[r²SCAN] GdMoO4Cl (C2/m), (001) surface, ending in Cl over Gd, 2 O, O and Mo, from the bulk band edges: valence band maximum below the vacuum level = 8.72 eV
[r²SCAN] Ti2O(PO4)2 (P-1), (1 0 1) facet, terminated by O over O, P, 2 O, OP and 2 O, from the bulk band edges: valence band maximum below the vacuum level = 10.54 eV
[HSE] CdZnTe2 (Cm), (30-1) surface, ending in CdZnTe2 over CdZnTe2, from the bulk band edges: valence band maximum below the vacuum level = 5.67 eV
[HSE] InMoO4 (Cmmm), (1 1 1) facet, terminated by O over O and InMo, from the bulk band edges: valence band maximum below the vacuum level = 6.10 eV
[r²SCAN] KZnPO4 (Pna21), (1 0 0) facet, terminated by half a layer of K over O, Zn, PO, 2 O, 2 O, PO, Zn, O, 2 K and O, from the bulk band edges: valence band maximum below the vacuum level = 5.90 eV
[r²SCAN] Ca2MgO3 (P-3m1), (10-11) surface, ending in half a plane of Ca over O and Mg, from the bulk band edges: valence band maximum below the vacuum level = 3.78 eV
[HSE] distorted antiperovskite Ca3AsN, (0 0 1) facet, terminated by 2 Ca over Ca, from the bulk band edges: valence band maximum below the vacuum level = 2.13 eV
[HSE] BeZnSn2As4 (I-42m), (0 0 1) facet, terminated by half a layer of BeZn over 2 As, from the bulk band edges: valence band maximum below the vacuum level = 5.37 eV